{"compound": "amorphous InGaZnO₄ with a surface OH density of 6.9 nm⁻²", "system": "surface Ga atom (bonded to 5 O; 2.7 Å below the adsorbate-free surface's top heavy atom) beside intact adsorbed AlCl3, coverage 0.86 × 10¹⁴ cm⁻²", "method": "r²SCAN ΔSCF on r²SCAN+rVV10 geometries", "remark": "its lab check passed, but had no case like this; one small patch, and a learned potential made the glass; the surface is metastable, as it has a lower form; a bond of the surface opens", "binding energy offset of the gallium 2p3/2 photoemission peak from the substrate's own peak [eV]": 0.56, "ΔBE_initial(Ga 2p3/2) vs. substrate peak [eV]": 0.24, "final-state (screening) contribution to the Ga 2p3/2 binding energy shift from the substrate line [eV]": 0.32}